{"compound": "α-GaN", "system": "interstitial Li (Li_i), charge +1, C3v symmetry, local vibrational mode: the highest of 2, 2-fold degenerate, in a phonon gap", "method": "RPBE at r²SCAN's lattice", "remark": "its lab check passed, but had no case like this", "ν_harm [cm⁻¹]": 514}
{"compound": "cubic ZrC", "space_group": "Fm-3m, cubic", "system": "Co dissolved, chemical-potential range limited by precipitation of the pure elements or by vacancies forming spontaneously, without other compounds as competing phases", "method": "optB86b-vdW on r²SCAN geometries", "remark": "the same calculation in r2SCAN missed its lab check", "Zr-rich equilibrium activation enthalpy of diffusion via V_C, with its most stable site as the zero of energy [eV]": 1.72, "equilibrium activation energy Q for diffusion via C vacancies in the C-rich limit, measured from its lowest-energy site [eV]": 3.73}
{"compound": "gallium substituted into the Σ9 (221)[1-10] symmetric tilt grain boundary of fcc silver", "system": "80-site bicrystal (narrowest width 5.8 Å, GBs 14 Å apart) with one Ga per 0.51 nm² of GB, stretched normal to the GB plane at 0 K with the lateral cell vectors frozen", "method": "RPBE", "remark": "not checked against measurements; too small to tell from the scatter between runs", "ideal tensile strength change vs. pristine GB [%]": -5.2}
{"compound": "gaseous Ru(CO)3(tBu-dad)", "system": "name: tricarbonyl(1,4-di-tert-butyl-1,4-diazabutadiene)ruthenium", "method": "G0W0@ωB97X-D3(BJ)//ωB97X-D3(BJ)", "remark": "not checked against measurements", "binding energy of occupied level 13, counted from the highest, with levels of like energy grouped [eV]": 13.9, "binding energy of occupied level 14, counted from the highest, with levels of like energy grouped [eV]": 14.6, "binding energy of occupied level 15, counted from the highest, with levels of like energy grouped [eV]": 14.7, "binding energy of occupied level 16, counted from the highest, with levels of like energy grouped [eV]": 15.0, "binding energy of occupied level 17, counted from the highest, with levels of like energy grouped [eV]": 15.0, "binding energy of occupied level 18, counted from the highest, with levels of like energy grouped [eV]": 15.3}
{"compound": "W replacing Ru at the Σ9 (221) symmetric tilt boundary about [1-10] in CsCl-type RuAl", "system": "0.80 nm² per solute atom", "method": "GGA-PBEsol", "remark": "not checked against measurements", "energy change on moving the solute from a substitutional site in bulk RuAl to the most stable segregation site [eV]": -1.04}
{"compound": "monoclinic HfO2", "space_group": "P21/c", "system": "Mg on Hf's site next to Ta on Hf's site, in its lowest form at each charge", "method": "HSE", "remark": "the pair may not be bound; the supercell may bias an open shell's anisotropy; not checked against measurements", "strain derivative of the defect formation energy, dE_f/dε, for biaxial tension in the (001) plane, q = -3, E_F at the VBM [meV/%]": -105, "strain sensitivity of the charged-state formation energy at the VBM, q = -3, uniaxial tensile stress along [100], signed per unit tensile strain [meV/%]": -134}
{"compound": "CH4 adsorbed on GaAs(100)-(2×2), ending in As dimers with one H each", "system": "coverage 0.78 per nm², intact", "method": "ωB97M-V//r²SCAN+rVV10", "remark": "not checked against measurements", "binding energy to the surface (negative if bound) [eV]": -0.20}
{"compound": "TiN(111)/orthorhombic Hf0.5Zr0.5O2/TiN(111) stack", "system": "O atom (bonded to 3 Ti at 2.06 to 2.54 Å and 2 Hf at 2.17 to 2.27 Å; 2.6 Å from the defect's centre; 1.5 Å outside the electrode's outer plane that the polarization points away from) at interstitial H (1.8 Å into the orthorhombic Hf0.5Zr0.5O2 from the electrode's outer plane that the polarization points away from) in a stack", "method": "r²SCAN", "remark": "one small model of the interface; the stack's own moments are left out", "O Bader charge (ground state) [e]": -1.43}
{"compound": "layer of SiO2 on top of Si3N4", "system": "added B atom (bonded to 3 N at 1.46 to 1.50 Å; 6.6 Å into the amorphous Si3N4 from the interface) at a Si dangling bond (backed by three N) with B in place of the Si (charge 0; 6.6 Å into the amorphous Si3N4 from the interface) in a stack", "method": "r²SCAN ΔSCF on HSE06 geometries", "remark": "atoms' shifts narrowly missed their lab check; one small model of the interface", "B 1s core level to amorphous Si3N4 VBM energy separation (calibrated to one measured peak) [eV]": 190.27}
{"compound": "(110)-oriented silicon in which every top surface atom carries one H atom", "system": "etch step (*Si)(*SiH)2Si• + SF6(g) → (*Si)(*SiH)2SiF + SF5(g) (the dangling bond taking F from SF6), lateral cell size: 1.25 nm²", "method": "r²SCAN+rVV10", "Si-F distance at the transition state (a bond that the reaction forms) [Å]": 2.35, "scissile F–S bond length in the transition structure [Å]": 1.76, "lower bound on the imaginary frequency of the transition state [cm⁻¹]": 456}
{"compound": "InGaZnO4 in a low-density amorphous state at 5.53 g/cm³", "system": "H atom (neighbours Ga at 1.66 Å (which has 3 O), In at 2.17 Å (3 O), In at 2.34 Å (5 O); nearest O at 2.54 and 2.73 Å) at an O vacancy holding one H (charge 0; as H on metal; the missing O was bonded to 2 In, 1 Ga and 1 Zn; nearest metals Ga at 1.8 Å, In at 2.0 Å, In at 2.5 Å, Zn at 2.6 Å and In at 3.2 Å)", "method": "HSE06 on r²SCAN geometries", "remark": "not checked against measurements; a learned potential made the glass; this form is never the stable one in HSE06", "¹H Fermi contact hyperfine coupling [MHz]": 94, "weakest principal hyperfine coupling to the hydrogen-1 nucleus [MHz]": 86.0, "intermediate-magnitude principal value of the ¹H hyperfine tensor [MHz]": 88.0, "¹H A-tensor principal value (largest by absolute value) [MHz]": 106}
{"compound": "rutile SnO2", "space_group": "P42/mnm", "system": "Al on Sn's site, net spin 1 μB at charge 0 and 0 μB at charge -1", "method": "r²SCAN", "remark": "from an extrapolated curve; such barriers missed their lab check, and real ones can be far lower", "Marcus electron-capture barrier, q = 0 [eV]": 1.01, "classical thermal barrier for hole capture from the 1D configuration-coordinate model, starting charge state -1 [eV]": 0.02, "E_b (Marcus), hole capture, q = -1 [eV]": 0.02}
{"compound": "solution-phase oxidation by HO2⁻ of the Si–Si linkage in Si(SiH3)(OH)2–SiH3 (a cluster mimicking silicon, with water as solvent)", "system": "4 extra explicit H2O, [etchant] = 1 M, multistep oxidation pathway", "method": "r²SCAN-D4/SMD//B3LYP-D4", "remark": "this method missed its lab check; the change with temperature is unreliable", "log10(k_Eyring/s⁻¹) per bond at 80 °C with 1 mol/L etchant": 7.6}
{"compound": "the reaction Si3H8* → SiH3SiH2* + SiH3* on Si-terminated IrSi(011) (axes b < a < c) precovered with 4.4 PF3 per nm²", "system": "1.57 nm² cell", "method": "optB88-vdW//rev-vdW-DF2", "remark": "the same calculation in rev-vdW-DF2 missed its lab check on clean surfaces' barriers; further bonds break past the saddle", "transition-state energy relative to the adsorbed reactant [eV]": 1.93, "transition-state energy referenced to the vapour-phase reactant [eV]": 1.36}
{"compound": "gas-phase abstraction Rh(EtCp)(chd) + Br → Rh(cyclo[CH2CHCHCHCHCH])(EtCp) + HBr", "system": "chd: 1,3-cyclohexadiene", "method": "ωB97X-D3(BJ)", "d(C-H) for the reacting bond of reactant 1 [Å]": 1.11, "Mayer bond order of the reacting C-H bond in the first reactant": 0.94, "Hirshfeld stockholder charge of the first reactant's rhodium atom [e]": 0.33, "partial charge on the reacting carbon atom of the first reactant (Hirshfeld) [e]": -0.08}
{"compound": "V_O–N complex near the a-Al2O3/a-InGaZnO4 interface", "system": "within non-crystalline InGaZnO4, 6.6 Å from interface no. 2", "method": "HISS", "remark": "one site in one model; a lower structure may be missing; the defect moves or rebonds away from this site; includes a wider rearrangement of the stack; an unsure charge correction; not checked against measurements", "binding energy of N relative to a free N atom (positive if bound), Fermi level at the VBM of amorphous InGaZnO4 [eV]": 10.55, "binding energy of N relative to a free N atom (positive if bound), Fermi level at midgap of amorphous InGaZnO4 [eV]": 5.22}
{"compound": "amorphous InGaZnO_x (In/Ga/Zn molar ratio 5/1/3)", "system": "Ga atom (bonded to 4 O; 2.89 Å from the defect) at an O vacancy with one H 2.4 Å away (charge -1; as H on metal; the missing O was bonded to 2 In, 1 Ga and 1 Zn; the metals nearest to the vacant site are In at 1.5 Å, In at 1.8 Å, Zn at 2.6 Å, Ga at 2.9 Å and Zn at 3.7 Å)", "method": "r²SCAN", "remark": "such values missed their lab check; a learned potential made the glass; it may ionize in a larger cell; metals trap two of the electrons, and in HSE06 such forms are almost never as stable as charge +1", "⁷¹Ga quadrupole coupling C_Q (eQV_zz/h) [MHz]": 19.9, "quadrupolar asymmetry": 0.79}
{"compound": "hexagonal WS2", "space_group": "P6_3/mmc, hexagonal", "system": "polytype 2H, shear plane (0001), shear direction [1-100], other σ_ij = 0", "method": "r²SCAN+rVV10", "bond distance r_W–S (bond with the largest elongation, shear strain 0%) [Å]": 2.406, "bond distance r_W–S (bond with the largest elongation, shear strain 1.4%) [Å]": 2.407, "bond distance r_W–S (bond with the largest elongation, shear strain 2.4%) [Å]": 2.407, "bond distance r_W–S (bond with the largest elongation, shear strain 3%) [Å]": 2.407, "bond distance r_W–S (bond with the largest elongation, shear strain 3.5%) [Å]": 2.408, "bond distance r_W–S (bond with the largest elongation, shear strain 4.4%) [Å]": 2.408}
{"compound": "baddeleyite (ZrO2)", "system": "In dopant on a Zr site (InZr), charge state +1, total spin 1, approximate point group C1", "method": "DD-PBE0 on HSE06 geometries", "remark": "a lower, rearranged state exists", "N↑ − N↓ summed over all In atoms [electrons]": 0.00, "N↑ − N↓ summed over all O atoms [electrons]": 2.07, "N↑ − N↓ summed over all Zr atoms [electrons]": -0.07}
{"compound": "B-Ta2O5", "system": "As dopant on an O site (AsO), 8f site, CN = 2 (Ta), mean bond length 1.92 Å, with elemental-phase reservoirs", "method": "rev-vdW-DF2 with HSE06 band edges", "remark": "an unsure finite-size correction; not checked against measurements", "formation energy with the Fermi level at midgap [eV]": 3.48, "most stable charge state with the Fermi level at midgap [e]": 5}
{"compound": "β-Si3N4(0001) with 6.0 NH2 and 6.0 NH per nm²", "system": "band of the antisymmetric deformation of CH3 bonded to N (mixed with the antisymmetric deformation of CH3 bonded to C; 2 modes per cell) at the reacting site after the step N-Hf(NH2)(NEtMe)2* + NH3 → N-Hf(NH2)2(NEtMe)* + HNEtMe (earlier: Hf(NEtMe)4 binds at N-H and loses NEtMe as HNEtMe, then NH3 replaces the grafted group's NEtMe with NH2, releasing HNEtMe), 1.5 nm² cell", "method": "r²SCAN+rVV10", "remark": "such values missed their lab check in r2SCAN+rVV10; the product may have lower forms", "intensity-weighted band centre (harmonic) [cm⁻¹]": 1484, "harmonic wavenumber after deuteration (H → D) [cm⁻¹]": 1066}
{"compound": "V_O with 2 added F near the a-La2O3/a-SiO2 interface", "system": "within non-crystalline La2O3, 1.8 Å from interface no. 1", "method": "r²SCAN", "remark": "one site in one model; a metastable level in HSE06; includes a wider rearrangement of the stack; the same calculation in HSE06 missed its lab check", "defect level (+1/0) above E_V of a-La2O3 [eV]": 0.54}
{"compound": "Ga3AlP4", "space_group": "P-43m", "system": "Zr on Ga's site, an ordered alloy", "method": "DD-RSH-CAM", "remark": "this method missed its lab check", "maximum stable charge state [e]": 1}
{"compound": "Zr-doped Mo(100) (one substitutional dopant, site 4.6 Å below the surface)", "method": "BEEF-vdW on rescaled rev-vdW-DF2 geometries", "remark": "the same calculation in rev-vdW-DF2 missed its lab check on pure metals", "E_sub (Zr replacing Mo, solid Zr and Mo as references) [eV]": 0.17}
{"compound": "cubic Mg3CdTe4", "space_group": "P-43m, cubic", "system": "As dopant on a Mg site (AsMg), alloy with ordered site occupancies", "method": "HSE", "shortest As–Te bond length, q = 0 [Å]": 2.78, "off-centre displacement of the As atom at charge 0 [Å]": 0.64, "shortest As–Te bond length, q = -1 [Å]": 2.80, "off-centre displacement of the As atom at charge -1 [Å]": 1.10, "shortest As–Te bond length, q = -2 [Å]": 2.65, "off-centre displacement of the As atom at charge -2 [Å]": 2.08}
{"compound": "Ga diffusion along the Σ3 (111)[1-10] symmetric tilt grain boundary in fcc Cu", "method": "GGA-PBEsol", "remark": "the same calculation in r2SCAN missed its lab check", "diffusion barrier of the Ga_CuV_Cu pair along [1-10] [eV]": 0.82, "diffusion barrier of the Ga_CuV_Cu pair along [11-2] [eV]": 0.82}
{"compound": "AlN (10-10) face with all top aluminum sites singly occupied by NH2 and all top nitrogen sites singly occupied by hydrogen", "system": "surface N atom (bonded to 3 Al, and to Al of the adsorbate; 1.7 Å below the adsorbate-free surface's top heavy atom) beside the adsorbed product of the step N-AlMe2* + N2H4 → N-AlMe(NHNH2)* + CH4 (earlier: AlMe3 monomer binds at N-H and loses Me as CH4), coverage = 1.08/nm2", "method": "r²SCAN+rVV10", "remark": "the product may have lower forms", "length of the shortest nitrogen–aluminum bond [Å]": 1.88, "d_max(N–Al) [Å]": 1.90, "bond length between surface N and adsorbate Al [Å]": 1.92}
{"compound": "rutile TiO2", "space_group": "P4_2/mnm, tetragonal", "system": "Fe dopant on a Ti site (FeTi), charge -1, spin 5/2, about D2h symmetry, nucleus: O with 2 Ti at 1.90 to 1.91 Å and 1 Fe at 2.02 Å, 2.02 Å from the atom with the most spin, mean of 2 alike", "method": "HSE", "isotropic hyperfine parameter a for ¹⁷O [MHz]": -12.0, "electron–nuclear dipolar coupling constant T for ¹⁷O (A∥ = A_iso + 2T) [MHz]": -1.74, "quadrupolar coupling constant χ of oxygen-17 [MHz]": -2.04, "η_EFG": 0.74, "site spin magnetisation (Voronoi-cell integration) [electrons]": 0.074, "local s-channel spin population (PAW-sphere projection) [electrons]": 0.007}
{"compound": "aqueous cleavage of the Ge-N bond of Ge(OH)3-NHGeH3 (a cluster model of germanium oxynitride) by H2O2 (keeping its O-O bond)", "system": "plus 3 explicit H2O, etchant conc. 1 M, proceeding associatively", "method": "ωB97M-V/C-PCM//B3LYP-D4", "remark": "this method missed its lab check", "Gibbs free energy barrier at 25 °C (largest rise from the reactants or any preceding minimum) [kJ/mol]": 64.8, "log10(k_Eyring/s⁻¹) per bond at 25 °C with 1 mol/L etchant": 1.4}
{"compound": "alpha-Al2O3", "space_group": "R-3c", "system": "Ru on Al's site, charge -2, spin 1/2, about C1 symmetry, nucleus: O with 3 Al at 1.77 to 1.90 Å and 1 Ru at 2.10 Å, 2.1 Å from the atom with the most spin", "method": "DD-PBE0 on HSE06 geometries", "remark": "this charge is never the stable one", "isotropic hyperfine parameter a for ¹⁷O [MHz]": -4.47, "electron–nuclear dipolar coupling constant T for ¹⁷O (A∥ = A_iso + 2T) [MHz]": -1.23, "quadrupolar coupling constant χ of oxygen-17 [MHz]": 2.27, "site spin magnetisation (Voronoi-cell integration) [electrons]": 0.005}
{"compound": "single Si adatom on C11b MoSi2(110) with mixed Mo/Si termination", "system": "bulk-truncated surface", "method": "r²SCAN", "remark": "not checked against measurements; this ideal face wouldn't be stable in equilibrium", "Vineyard attempt frequency across [-110] [THz]": 16, "absolute value of the imaginary vibrational frequency at the transition state, across [-110] [THz]": 4.5}
{"compound": "amorphous HfO2/amorphous InGa3Zn2O8 heterostructure", "system": "O atom (bonded to 1 H at 0.98 Å and 2 Hf at 2.11 to 2.18 Å; bonded to the added H; 5.2 Å into the amorphous HfO2 from the interface) at interstitial H (charge +1; 5.7 Å into the amorphous HfO2 from the interface) in a stack", "method": "HSE", "remark": "one small model of the interface; includes a wider rearrangement of the stack", "oxygen partial atomic charge (IAO scheme, ground state) [e]": -0.76}